Relaxed structures from a DFT study of the gas-phase protolysis Ti(CH3)2Cp2 + N2H4 → Ti(NH2NH)(CH3)2Cp + CpH

They can include metastable forms and fragments. Learned potentials proposed many of the starting structures.

A free molecule (7 C, 14 H, 2 N and 1 Ti atoms, singlet), relaxed in ωB97X-D3(BJ):
24
pbc="F F F"
Ti 0.043 -0.179 -0.089
C -1.131 -1.487 1.095
H -1.475 -1.111 2.07
H -2.023 -1.8 0.519
H -0.511 -2.384 1.268
C 2.042 -0.458 0.555
H 2.389 0.148 1.406
H 2.127 -1.524 0.832
H 2.728 -0.276 -0.293
C 0.609 2.081 0.352
H 1.652 2.354 0.504
C -0.298 1.664 1.356
H -0.069 1.545 2.415
C -1.54 1.381 0.738
H -2.439 1.023 1.237
C -1.395 1.601 -0.651
H -2.16 1.433 -1.409
C -0.065 2.035 -0.89
H 0.37 2.259 -1.863
N -0.08 -0.736 -1.879
H -0.259 -0.694 -2.871
N 0.401 -1.945 -1.359
H -0.251 -2.721 -1.386
H 1.334 -2.208 -1.655
